* C_Co in CoSi(100) (Co/Si-terminated, site depth 3.0 Å), C moves off-site on relaxation: r2SCAN+rVV10 on rescaled rev-vdW-DF2 geometries (remark: the same calculation in rev-vdW-DF2 missed its lab check on pure metals; the slab may have a lower magnetic state; metastable, as the impurity lies lower away from the site; reference state: run without spin, though it may be magnetic) segregation energy (from the like site 4.3 Å deep, negative if this site is favored) -1.20 eV